crystal & system & functional & remark & isotropic hyperfine coupling constant of ¹⁷⁷Hf [MHz] & dipolar ¹⁷⁷Hf hyperfine coupling constant T (A∥ = a_iso + 2T) [MHz] \\
\hline
m-HfO2 & lanthanum on the hafnium site adjacent to yttrium on the hafnium site, charge -1, spin 1/2, about C1 symmetry, nucleus: Hf with 7 O at 2.04 to 2.22 Å, 3.0 Å from the atom with the most spin & HSE06 & this charge is never the stable one; the isotropic part lacks core polarization & -6.62 & -0.35 \\